formula & space group & system & theory & result \\
\hline
Ca0.35Sr0.65WO4 & I41/a, #88 & disordered solid solution & r²SCAN & mean Sr–O NN distance 2.58 Å; mean Ca–O NN distance 2.50 Å \\
Co0.25Fe0.75Si & P213, #198 & disordered solid solution & r²SCAN & mean nearest-neighbour Fe–Fe distance 2.71 Å; mean Fe–Co NN distance 2.72 Å; mean Fe–Si NN distance 2.38 Å; mean nearest-neighbour Co–Co distance 2.70 Å; mean Co–Si NN distance 2.37 Å \\